At the HSEsol level, inverse Heusler Fe₂NiGa (remark: without LO-TO splitting) shows a top zone-centre optical mode of 266 1/cm.
At the r2SCAN level, InSbO4 (P21/c) shows an average distance between In and its 6 nearest neighbours of 2.161 angstrom.
According to DD-r2SCANH, boron monoselenide (R-3m, #166) (+0.8% biaxial strain in the (0001) plane) has a calculated direct gap Eg,dir of 4.000 eV.
According to SOGGA, Ga₂AlBN₄ (P-42m, #111) has a K0 of 229 GPa.
According to r2SCAN, In₂AlPAs₂ (Cm, #8) has a unit cell dimension a of 13.78 angstrom, a lattice parameter b of 4.165 angstrom, a lattice constant c of 5.898 angstrom, a density ρ of 4.741 g/cm³, a mean distance to the closest neighbouring atom of 2.465 angstrom and a β (conventional cell) of 115.2 degrees.
At the r2SCAN level, VMoSi₃Ge (Cm, #8) shows a cell volume per atom of 13.4 Å³/atom.
At the r2SCAN+rVV10 level, Li₂SOH₂ (Pmn2₁, #31) shows a cell volume per atom of 10.8 Å³/atom.
According to OFR2, Hf2NbN2 (R-3m) has a calculated electronic band gap of 0.00 eV.
At the SevenNet-0 (machine-learned potential) level, BaCuIn₃ (Pm-3m, #221) shows a cell volume per atom of 28.6 Å³/atom.
At the PBEsol level, LiThNS (R-3m, #166) shows a lowest optical phonon frequency at Γ (imaginary shown as negative) of 92.03 1/cm, a mean electronic dielectric constant ε∞ of 6.426, a static refractive index n(0) averaged over directions of 2.535 and a signed birefringence (nε − nω) of -0.119.
At the HSE06 level, Ba3SnO4 (I4/mmm) shows a cell volume per atom of 19.7 Å³/atom.
According to PBEsol+DMFT, ZrTiSi (I4/mmm, #139) has a calculated electronic band gap of 0.00 eV.
At the r2SCAN level, Ca₂CdZnTe₂Se₂ (Pmm2, #25) shows an enthalpy of formation of -1.19 eV/atom.
At the r2SCAN level, aluminum monoxycarbide (I-42d, #122) (+2% uniaxial strain along [100]) shows a lattice constant c of 9.147 angstrom, a density ρ of 3.041 g/cm³, a mean distance to the closest neighbouring atom of 1.922 angstrom, a shortest Al–X distance (X in the first shell) of 1.909 angstrom, a longest Al–neighbour distance in the first coordination sphere of 1.973 angstrom and an avg. transverse strain εT of -0.767 %. Experimentally, unstrained Al2CO (wurtzite type, P63mc) has a density of 3.09 g/cm³ (X-ray density, x-ray diffraction).
According to PET-OMAD-S (machine-learned potential), Hf2Nb3Pt (R-3m) has a cell volume per atom of 18.6 Å³/atom.
At the PBEsol level, BaCaZn₂Al₂ (P-3m1, #164) shows an elastic constant C33 of 69.85 GPa, an elastic constant C44 of 23.14 GPa, an isotropic Poisson ratio (VRH) of 0.217, a speed of sound (longitudinal, polycrystalline) of 4.581 km s⁻¹, a transverse acoustic velocity vT in polycrystalline form of 2.755 km s⁻¹ and a Debye temperature ΘD from the average sound velocity of 312.9 K.
At the PET-MAD-S 1.6 (machine-learned potential) level, TaIrSi (F-43m, #216) (remark: without LO-TO splitting) shows a top zone-centre optical mode of 303 1/cm.
At the PET-OMAD-S (machine-learned potential) level, CaV2Ga4 (I4/mmm) shows a G_VRH of 68.41 GPa, an isotropic Young's modulus in the Voigt–Reuss–Hill (VRH) scheme of 168.7 GPa, an elastic constant C11 of 187.7 GPa, an elastic constant C12 of 68.75 GPa, an elastic constant C13 of 64.32 GPa and an elastic constant C33 of 178.1 GPa.
At the TASK level, CsSnF₂Br (Cm, #8) shows a hole effective mass (harmonic mean over directions) of 0.874 m₀.
At the PBEsol level, Ge2Si (Imm2) shows a cell volume per atom of 21.7 Å³/atom.
At the PET-MAD-S 1.6 (machine-learned potential) level, Mg₃Zn₅S₇Se (P3m1, #156) shows a lowest optical phonon frequency at Γ (imaginary shown as negative) of 26.98 1/cm, a directionally averaged lattice thermal conductivity κL at 300 K of 12.53 W/m·K, a lattice thermal conductivity perpendicular to the c axis at 300 K of 14.88 W/m·K, a c-axis lattice thermal conductivity at 300 K of 7.845 W/m·K and a κl,avg (300 K, no isotope scattering) of 13.06 W/m·K.
According to HSE06, Mo₃Se₄Te₂ (P-3m1, #164) (remark: doubtful: it includes the strain energy of another functional's geometry) has an enthalpy of formation of -0.32 eV/atom.
At the LDA level, Sr₄MgSe₅ (R-3m, #166) shows a calculated direct gap Eg,dir of 2.153 eV.
According to r2SCAN, HfZrRu₂Sb₂ (P-4m2, #115) has a DOS near EF (about ±0.2 eV) of 1.245 states/eV per atom.